Calculated properties

L12 PtNi3 (space group Pm-3m), Fe substituting for Ni, 1 in 24 by PBEsol => density of states within about 0.4 eV of the Fermi level 1.466 states/eV per atom, spin polarisation near the Fermi level -44.99 %, net spin moment of the cell 20.09 μB, largest spin moment on one atom 2.866 μB
AlNiPt2Co2(010) surface (space group No. 12), slab thickness = 7.4 Å by r2SCAN+rVV10 => computed band gap 0.00 eV
Pt3Ag5 (space group Cmmm) by PBEsol => bulk modulus 170 GPa
Ni7Pd2La3 (space group No. 12), Au at the Pd position (Au(Pd)), 1 out of 6 by HSE12 => density of states within about 0.4 eV of the Fermi level 0.333 states/eV per atom
tetragonal YOCl(100) surface, slab thickness = 7.7 Å by r2SCAN => surface energy 0.80 J/m2
RhLaBa2(100) surface (space group No. 129), slab thickness = 12.3 Å by PET-OMat-S (machine-learned potential) => surface energy 0.42 J/m2
ReMo3S6Se2 (space group No. 25), neutral Mo monovacancy (V(Mo)) (next to 2 S and 4 Se), 24-atom supercell, referenced to the pure elements by vdW-DF (remark: doubtful: it includes the strain energy of another functional's geometry) => formation energy 4.44 eV
P2WO8 (space group No. 2), S at the O position (S(O)) (site 4 of 6), 1 out of 32 by rVV10 (remark: doubtful: it relaxed to a cell whose proportions differ from the given one's by over 8%) => substitution energy 3.75 eV
RhCaF6 (space group No. 148), Sb at the Ca position (Sb(Ca)), 1 out of 4 by r2SCAN => lattice constant a 5.245 Å, lattice constant c 14.66 Å, mean distance from the doped site to its 6 nearest neighbours 2.189 Å, change in volume per atom 0.116 %
W4TaTi(100) surface (space group No. 65), slab thickness = 4.5 Å by r2SCAN => mean distance to the nearest neighbour 2.577 Å, distance between the film's outermost nuclei 2.190 Å, shortest distance between two atoms 2.520 Å
ZnBa2O3 (space group No. 15) by HSE06 => computed widest gap near the Fermi level 4.437 eV, computed gap between filled and empty levels 4.437 eV
CuAg2Co2 (space group No. 160) by SOGGA11 => density of states within about 0.4 eV of the Fermi level 1.029 states/eV per atom, spin polarisation near the Fermi level -68.43 %, largest spin moment on one atom 1.716 μB
PdSc6Si2 (space group No. 157), neutral Si monovacancy (V(Si)), 27-atom supercell, referenced to the pure elements by HSE06 (remark: doubtful: it includes the strain energy of another functional's geometry) => formation energy 2.38 eV
Mg2Rh (space group P-62m) by PBEsol => elastic constant C33 118.7 GPa, elastic constant C44 32.90 GPa, Poisson's ratio (Hill average) 0.314, longitudinal speed of sound in a polycrystal 5.174 km/s, transverse speed of sound in a polycrystal 2.695 km/s, elastic Debye temperature 351.7 K
ordered ZrSe1.5Te0.5 (space group No. 8), free-standing 2D crystal, 2-layer-thick film by r2SCAN+D3(BJ) => cleavage energy 0.35 J/m2
Sn4As3S (space group Cmmm), neutral Sn-on-As antisite (site 1 of 2), 32-atom cell by HSE06 => density of states within about 0.4 eV of the Fermi level 0.363 states/eV per atom
NiBaO3(11-20) surface (space group No. 186), slab thickness = 11.2 Å by PBEsol => ionization energy 4.71 eV
Pt2Ge (space group No. 157), Ir at the Ge position (Ir(Ge)) (site 1 of 2), 1 out of 9 by r2SCAN => density of states within about 0.4 eV of the Fermi level 0.485 states/eV per atom
hexagonal TiZnO3, As at the Zn position (As(Zn)), 1 out of 8 by r2SCAN => net spin moment of the cell 1 μB, largest spin moment on one atom 0.257 μB
LiSrCrF6 (space group P312), neutral H interstitial, 27-atom cell by PBEsol => net spin moment of the cell 10 μB
VB (space group No. 11) by r2SCAN-L => density of states within about 0.4 eV of the Fermi level 0.331 states/eV per atom
AlAuTa2(100) surface (space group No. 139), slab thickness = 9.7 Å by PET-MAD-S 1.6 (machine-learned potential) => surface energy 2.36 J/m2
Ti4Ag3Au5 (space group Imm2) by AM05 (remark: doubtful: it includes the strain energy of another functional's geometry) => energy of mixing from TiAg2 and TiAu2 in the P4/nmm structure -3.810 meV/atom
BaAg2IrF8 (space group P2/m), neutral Cu interstitial, 36-atom cell by r2SCAN => largest shift of a host atom 0.735 Å
Pb4CaS5 (space group No. 87) by HSE06 => computed widest gap near the Fermi level 1.745 eV, computed gap between filled and empty levels 1.745 eV
Cu2La4O (space group No. 139), F at the O position (F(O)), 1 out of 5 by SOGGA11 (remark: doubtful: it includes the strain energy of another functional's geometry) => substitution energy 0.49 eV
Nb3LiO8 (space group No. 8), Mg at the Li position (Mg(Li)), 1 out of 4 by r2SCAN => lattice constant a 12.98 Å, lattice constant b 3.842 Å, lattice constant c 6.741 Å, mean distance from the doped site to its 4 nearest neighbours 2.040 Å, change in volume per atom 0.267 %
LuCsTe2 (space group No. 194) by PBEsol => hole mass (harmonic mean over directions) 0.360 m_e, shear modulus (Hill average) 18.07 GPa, Young's modulus (Hill average) 45.24 GPa, elastic constant C11 50.13 GPa, elastic constant C12 18.67 GPa
In3PdCa3Ge2 (space group No. 189) by PBEsol => density of states within about 0.2 eV of the Fermi level 0.257 states/eV per atom, shear modulus (Hill average) 40.36 GPa, Young's modulus (Hill average) 99.59 GPa, elastic constant C11 108.7 GPa, elastic constant C12 35.09 GPa, elastic constant C13 43.21 GPa
ordered Sr0.75Ca0.25S (space group No. 123), P at the S position (P(S)) (next to 6 Sr), 1 out of 16 by DD-r2SCANH => net spin moment of the cell 1 μB, largest spin moment on one atom 0.686 μB
Cu5PdY6(010) surface (space group No. 65), slab thickness = 21.8 Å by HSE06 => work function 3.19 eV
HfTeSe4 (space group No. 12), free-standing 2D crystal, 3-layer-thick film by HSE06+D3 => computed band gap 1.24 eV